First-principles data

PBEsol run on zinc-blende Si0.5Ge0.5, uniaxial [001] strain of +2% finished: orientationally averaged effective hole mass (harmonic average) = 0.143 m₀, strain energy = 2.867 meV per atom, axial stress under uniaxial loading (tensile positive) = 2.240 GPa
r2SCAN run on KRbCd2Sb2Cl12 (C2) (remark: doubtful) finished: orientationally averaged effective hole mass (harmonic average) = 7.776 m₀
r2SCAN run on tetragonal ordered In0.5Al0.5Se (I-42d), at p = 1 GPa finished: orientationally averaged effective hole mass (harmonic average) = 0.452 m₀
r2SCAN+D3(BJ) run on triclinic C34H54Se2 (P-1) (remark: doubtful: the cell isn't fully relaxed) finished: orientationally averaged effective hole mass (harmonic average) = 3.296 m₀
r2SCAN+D3(BJ) run on trigonal Al2Ca2Se5 (P-3m1) finished: orientationally averaged effective hole mass (harmonic average) = 0.609 m₀, Hill shear modulus = 20.44 GPa, Young's modulus (Voigt–Reuss–Hill average) = 51.75 GPa, single-crystal elastic constant C11 = 83.26 GPa, single-crystal elastic constant C12 = 31.54 GPa
r2SCAN run on tetragonal BaFLaS2 (P4/nmm) finished: orientationally averaged effective hole mass (harmonic average) = 1.718 m₀
rVV10 run on rhombohedral COS (R3m), at p = 1.5 GPa finished: orientationally averaged effective hole mass (harmonic average) = 2.905 m₀
LDA run on monoclinic C4H3Cl2NS (P21/c), at p = 3 GPa finished: orientationally averaged effective hole mass (harmonic average) = 1.752 m₀